Computed values

With vdW-DF-cx, we obtain for HfGeP [P4/nmm] a DOS within ~0.2 eV of EF of 0.317 states/eV per atom.
With vdW-DF-cx, we obtain for HfTaZrSi6 [P2] (on the lattice of HfTaVSi6) a DOS within ~0.2 eV of EF of 0.254 states/eV per atom.
Calculations on Fe4HfPd [F-43m, #216] with DFT-HSE06 yield a DOS within ~0.2 eV of EF of 0.458 states/eV per atom, a spin polarisation of the electronic states near the Fermi level of -26.81 % and a highest spin moment of any atom of 2.998 μ_B.
With DFT (LDA), we obtain for SiV2 [I4/mcm, #140] a DOS within ~0.2 eV of EF of 1.084 states/eV per atom.
With DFT-PBEsol, we obtain for MgAuZn2 [P4/mmm] a DOS within ~0.2 eV of EF of 0.289 states/eV per atom, a mean Fermi speed of 11.78 10⁵ m/s, an isotropic shear modulus μ (Hill approximation) of 26.82 GPa, a Young's modulus E in the Hill approximation of 73.38 GPa, a C11 of 115.8 GPa and a C12 of 87.93 GPa.
Calculations on CMoN3Ti3 [Pmm2, #25] with DFT-HSE06 yield a DOS within ~0.2 eV of EF of 0.336 states/eV per atom.
With AM05, we obtain for Sr2BaIn [P4mm] (remark: doubtful: it relaxed to a cell whose proportions differ from the given one's by over 8%) a DOS within ~0.2 eV of EF of 0.883 states/eV per atom and a mean Fermi speed of 2.918 10⁵ m/s.
With DFT (LDA), we obtain for BaSrPd2Ga2 [P-3m1] (remark: doubtful: it relaxed to a cell whose proportions differ from the given one's by over 8%) a DOS within ~0.2 eV of EF of 0.574 states/eV per atom.
Calculations on β1-Cu3Al [Fm-3m] (+1.5% uniaxial strain along [111], other dimensions held) with DFT (LDA) yield a DOS within ~0.2 eV of EF of 0.268 states/eV per atom and a mean Fermi speed of 11.76 10⁵ m/s.
With r²SCAN+D3(BJ)-ATM, we obtain for BaCaMg [I4mm, #107] (+2% biaxial (110) strain at constant perpendicular cell length) a DOS within ~0.2 eV of EF of 1.063 states/eV per atom, a mean Fermi speed of 3.352 10⁵ m/s, a strain energy of 4.472 meV atom⁻¹ and a ⟨σ∥⟩ (tension positive) of 0.802 GPa.
With DFT-PBEsol, we obtain for AlCu2Ta [P4/mmm, #123] a DOS within ~0.2 eV of EF of 0.484 states/eV per atom, a mean Fermi speed of 5.957 10⁵ m/s, an isotropic shear modulus μ (Hill approximation) of 70.69 GPa, a Young's modulus E in the Hill approximation of 185.9 GPa, a C11 of 224.5 GPa and a C12 of 145.3 GPa.
Calculations on GeInTe2 [R-3m, #166] with WC+SOC yield a DOS within ~0.2 eV of EF of 0.431 states/eV per atom and a mean Fermi speed of 7.212 10⁵ m/s.
Calculations on Ge5SiSn4 [R3m, #160] (pressurized to 0.5 GPa) with DFT-PBEsol yield a DOS within ~0.2 eV of EF of 0.116 states/eV per atom.
With DFT-r2SCAN, we obtain for A15 NiV3 a DOS within ~0.2 eV of EF of 1.388 states/eV per atom.
With r²SCAN+SOC, we obtain for AgMgZr [P4/nmm, #129] a DOS within ~0.2 eV of EF of 0.338 states/eV per atom.
With PBEsol+D3, we obtain for GaHgS2 [I4/mcm, #140] a DOS within ~0.2 eV of EF of 0.302 states/eV per atom.
With PBEsol+SOC, we obtain for As2BaCu2Sr [P-3m1, #164] a DOS within ~0.2 eV of EF of 0.160 states/eV per atom.
Calculations on Pt2S2Te4Zr [P3m1, #156] (+2.25% biaxial (0001) strain at constant perpendicular cell length) with rVV10 yield a DOS within ~0.2 eV of EF of 0.502 states/eV per atom, a strain energy of 11.28 meV atom⁻¹ and a ⟨σ∥⟩ (tension positive) of 3.007 GPa.
Calculations on AlAu2Ce [Fm-3m, #225] (fixed CeAu2In cell) with WC (remark: doubtful: the average over energy may be far from the value at the Fermi level itself, and can even change the other way) yield a DOS within ~0.2 eV of EF of 1.494 states/eV per atom.
Calculations on CuInTi [P63mc, #186] (fixed HfCuIn cell) with DFT (LDA) yield a DOS within ~0.2 eV of EF of 0.452 states/eV per atom.
With OFR2, we obtain for BaPt3Ga2 [P6/mmm] (remark: doubtful) a DOS within ~0.2 eV of EF of 0.272 states/eV per atom.
With r²SCAN-L, we obtain for Ru2AuAl3 [Cmmm] a DOS within ~0.2 eV of EF of 0.217 states/eV per atom.
With DFT (LDA), we obtain for As2La2O2PdZn [P-4m2, #115] a DOS within ~0.2 eV of EF of 0.456 states/eV per atom.
With DFT-PBEsol, we obtain for Pd3SnSe5 [R3] a DOS within ~0.2 eV of EF of 0.386 states/eV per atom, an isotropic shear modulus μ (Hill approximation) of 24.79 GPa, a Young's modulus E in the Hill approximation of 66.97 GPa, a C11 of 109.3 GPa, a C12 of 59.82 GPa and a C13 of 60.17 GPa.